Computed values

[PBE] Sc2LaAlO6 (R3), at 12 GPa: lattice constant a = 5.320 Å, lattice constant c = 14.02 Å, density = 5.100 g/cm³, mean distance to the nearest neighbour = 1.995 Å, shortest distance from Al to its first shell of neighbours = 1.918 Å, longest distance from Al to its first shell of neighbours = 1.987 Å